DFT results

[r2SCAN+rVV10 shifted to the HSE06 gap] Tl2NpGeSe4 in P2/m: principal refractive index at 589 nm (axis inclined 53° to c) = 3.73, refractive index for 589 nm light polarised parallel to the b-axis = 3.98, index of refraction at 589 nm along a principal axis tilted 36° from a = 4.10
[r2SCAN+U] BaCuO2 (barium copper oxide) in P6_3/mmc: average spin moment ms per Cu site including the moments it induces = 1 Bohr magnetons
[HSE] Mn3SBr7 in P3: maximum absolute site-projected moment within Mn spheres = 3.98 Bohr magnetons, maximum absolute site-projected moment within S spheres = 0.41 Bohr magnetons
[r2SCAN+U] MgAm2VO6 (magnesium americium vanadium oxide) in C2/m: saturation magnetisation μ_0M_s = 1.31 T
[r2SCAN+U shifted to the HSE06 gap] MgV3O7 (magnesium vanadium oxide) in Pnma: n (E ∥ a, λ = 589 nm) = 2.15, refractive index for 589 nm light polarised parallel to the b-axis = 1.99, refractive index at 589 nm for light polarized along c = 1.93
[r2SCAN+rVV10] C12H8AgN3O3S in P-1: average volume per atom = 10.4 Å³ per atom
[r²SCAN] intermetallic Sr2Ag3Sn6 in P-62m: calculated band gap with SOC = 0.00 eV
[r²SCAN] intermetallic Mg4PdPt15 in P4/mmm: optical dielectric constant (real part, 633 nm) = -14, ε″(633 nm) = 22